DFT results

| Crystal | Symmetry | Case | Functional | Remark | Result |
|---|---|---|---|---|---|
| L12-ordered Fe<sub>3</sub>Pt(110) slab | - | - | DFT (r2SCAN) | - | surface energy 2.1 J/m2 |
| Zr<sub>8</sub>C<sub>3</sub>N<sub>4</sub> | C2/m | - | isotropic Eliashberg theory in r²SCAN | - | superconducting temperature by isotropic Eliashberg theory in r2SCAN 0.0 K |
| La<sub>3</sub>RhSn | Pnma | - | DFT (r2SCAN) | - | largest atomic moment 0.03 μB; magnetisation 0.02 T; size of the spin polarisation at Fermi level 0.00 % |
| Hg<sub>2</sub>ZnS<sub>3</sub> | Cmc2<sub>1</sub> | - | DFT (r2SCAN) | - | density 6.59 g/cm³; energy above competing phases 27 meV/atom; cohesive energy 2.34 eV/atom |
| HgIn2GeAs4 | I-42m | - | Boltzmann equation in r²SCAN+rVV10 | - | share of the lattice thermal conductivity that is tunnelling between modes at 300 K by the Boltzmann equation in r2SCAN 2.03 %; mean width of the phonons, as a share of their frequency, at 300 K by the Boltzmann equation in r2SCAN 1.44 % |
| MgCd2Se3 | Imm2 | - | derived from AMSET without the carriers' screening of phonons (r²SCAN's bands fitted to HSE06's, with spin-orbit coupling), and from the phonons' Boltzmann equation (r²SCAN+rVV10) | - | peak figure of merit with electrons at 600 K for the lattice scaled from 300 K 0.091 |
| Bi<sub>3</sub>AsTe<sub>6</sub> | R3m | - | perturbation theory (r²SCAN) | - | electronic permittivity, as AMSET was given it 29.5 |
| Ba<sub>2</sub>SrTi<sub>3</sub>O<sub>9</sub> | Cmm2 | - | DFT (r2SCAN) | - | energy of formation -3.4 eV/atom |
| YIn<sub>3</sub>N<sub>4</sub> | Cm | - | DFT (r2SCAN) | - | lattice thermal conductivity in its best direction at 300 K by the Boltzmann equation in r2SCAN 52.50 W/(m K) |
| Ba<sub>5</sub>Sb<sub>2</sub>O<sub>2</sub> | P4/mmm | - | r²SCAN+rVV10 | - | volume 33 Å³/atom |
| Sr<sub>14</sub>Sn<sub>3</sub>As<sub>12</sub> | R3 | - | the Bethe-Salpeter equation (on r²SCAN's bands) | - | binding energy of the lowest singlet exciton by the Bethe-Salpeter equation 0.148 eV; height of the lowest singlet exciton above the lowest triplet 29.4 meV; best-polarised oscillator strength of the first bright exciton 0.3 per nm³; total oscillator strength of the first bright exciton 0.17 per nm³; separation of the lowest singlet from the first that isn't dark 20 meV; height of the first bright exciton above the lowest singlet 60 meV |
| CrVO4-type indium phosphate | - | - | r²SCAN+rVV10 | - | net moment 0.0 μB/atom |
| W<sub>11</sub>MoO<sub>36</sub> | Pmmm | - | r²SCAN+U | - | volume 15 Å³/atom |
| Cs<sub>2</sub>K<sub>2</sub>Cd<sub>3</sub>O<sub>5</sub> | P-1 | element: O | r²SCAN, with a core hole | - | mean O 1s binding energy with a core hole 527.53 eV; range of the O 1s binding energies over the sites 0.41 eV |
| AuCrO<sub>4</sub> | P-1 | temperature: 300, grain: 20 | Boltzmann equation in PET-OMat, on a structure that the potential relaxed and DFT didn't | without scattering by spins | lattice thermal conductivity along b at 300 K by the Boltzmann equation in a learned potential 7.00 W/(m K); lattice thermal conductivity along c at 300 K by the Boltzmann equation in a learned potential 5.94 W/(m K); mean lattice thermal conductivity in grains of 20 nm at 300 K by the Boltzmann equation in a learned potential 2.43 W/(m K) |
| Zr<sub>2</sub>NiAl<sub>3</sub> | R-3m | - | DFT-PBEsol | - | bulk modulus 132 GPa |